First-principles data

InSe, sheet; r2SCAN meta-GGA; ionization potential 6.22 eV
Ru3W (R-3m); GGA-PBE; volume 14.6 Å³/atom